harmonic transition-state theory on r²SCAN+rVV10//rev-vdW-DF2 run on the reaction SiH4* + Cl* → SiH3* + HCl* on Si-terminated CoSi2(111) precovered with 9.9 Cl per nm², 1.12 nm² cell (remark: the same calculation in rev-vdW-DF2 missed its lab check on clean surfaces' barriers; the surface itself rearranges; the layer rearranges into a lower form than its reference; the layer has a lower arrangement that the search missed; the barrier may be too high, as the path starts above the reactants' lowest state; the layer rearranges into a higher form than its reference, and a lower one may exist; may include a further rebuilding of the surface) finished: log10 of the forward rate constant in site⁻¹ s⁻¹ at 200 °C and unit coverages = -24.4, log10 of the forward rate constant in site⁻¹ s⁻¹ at 300 °C and unit coverages = -18.4, log10 of the forward rate constant in site⁻¹ s⁻¹ at 400 °C and unit coverages = -14.1
HSE06 ΔSCF on r²SCAN+rVV10 geometries run on (101) surface of α-cristobalite SiO₂ with a single-silanol density of 4.9 nm⁻², surface O atom (bonded to Si, and to Co of the adsorbate; 0.4 Å below the adsorbate-free surface's top heavy atom) beside the adsorbed product of the step O-H* + Co(iPr-amd)2 → O-Co(iPr-amd)* + HiPr-amd (iPr-amd = N,N'-diisopropylacetamidinato), coverage 0.61 per nm² (remark: its lab check passed, but had no case like this; the product may have lower forms) finished: O 1s binding energy (referenced to the vacuum level of the adsorbate-free surface, calibrated to one measured line) = 535.59 eV, ΔBE(O 1s) vs. the substrate peak = -2.36 eV
r²SCAN ΔSCF on r²SCAN+rVV10 geometries run on clean (111) surface of platinum, C atom (bonded to 3 F and C; C-F 1.34 Å, C-C 1.53 Å) of intact adsorbed hexafluoroacetylacetone (enol), coverage 0.94 per nm² (remark: not checked against measurements) finished: core-level C 1s binding-energy shift (relative to C bonded to 3 F and C in gaseous Hhfac, 1.34, 1.34, 1.34 and 1.52 Å from its heavy neighbours, after adding the adsorbate-free surface's work function) = -1.94 eV, initial-state part of the C 1s shift (relative to C bonded to 3 F and C in gaseous Hhfac, 1.34, 1.34, 1.34 and 1.52 Å from its heavy neighbours, after adding the adsorbate-free surface's work function) = 0.20 eV, final-state (screening) part of the C 1s shift (relative to C bonded to 3 F and C in gaseous Hhfac, 1.34, 1.34, 1.34 and 1.52 Å from its heavy neighbours, after adding the adsorbate-free surface's work function) = -2.14 eV
r²SCAN with semicore states run on In-Zn-O in the amorphous phase (In:Zn at. ratio 1:5), Zn atom (bonded to 4 O at 1.88 to 1.97 Å), defect-free, quenched sample 4 (remark: such values missed their lab check; a learned potential made the glass) finished: zinc-67 quadrupolar coupling C_Q = -12.0 MHz
LAK on r²SCAN geometries run on amorphous In-Ga-Zn oxide (In:Ga:Zn = 1:3:6), O atom (bonded to 1 In, 1 Ga and 1 Zn at 1.82 to 2.12 Å) (the lower in coupling of 2 such), defect-free, quenched sample 8 (remark: such values missed their lab check; a learned potential made the glass) finished: nuclear quadrupole coupling constant C_Q of ¹⁷O = -4.21 MHz
HSE06 ΔSCF on r²SCAN geometries run on amorphous In-Ga-Zn-O (In:Ga:Zn = 4:1:1), In atom (with a share of the trapped electrons; neighbours O at 2.17, 2.19, 2.19 and 2.27 Å; nearest metal In at 2.99 Å; 1.89 Å from the defect) at an O vacancy with one H 2.9 Å away (charge -1; as H on metal; the missing O was bonded to 3 In and 1 Zn; the metals nearest to the vacant site are In at 1.9 Å, In at 2.1 Å, Zn at 2.2 Å, In at 2.2 Å and In at 3.6 Å) (remark: not checked against measurements; a learned potential made the glass; it may ionize in a larger cell; metals trap two of the electrons, and in HSE06 such forms are almost never as stable as charge +1; without the cell's charged background, about 0.2 eV higher per unit of positive charge) finished: In 3d XPS binding energy shift vs. the mean over In atoms in the defect-free film = -0.68 eV
PBEsol ΔSCF on r²SCAN geometries run on monoclinic HfO₂ (P2₁/c), pair made of a fluorine-for-oxygen substitution and a titanium-for-hafnium substitution, charge +1, on the O site with 3 Hf at 2.04 to 2.14 Å, atom: Ti with 6 O at 1.89 to 2.27 Å and 1 F at 2.14 Å, part of the defect (remark: such values missed their lab check, which had only other elements) finished: Ti 2p BE shift referenced to the titanium-on-hafnium defect with charge 0 = 0.38 eV
one-shot HSE06 on r²SCAN+rVV10 orbitals and geometries run on slab model of the monoclinic ZrO₂ (-111) surface (P21/c, free-standing, 6 cation layers), bare, doped with 1 Al for Zr and 1 F for O per 44 Å² cell, dopants in the outermost cation layer (remark: not checked against measurements) finished: solution energy per Al, taking up corundum and HF and giving off monoclinic ZrO₂ and H₂O = -0.527 eV per Al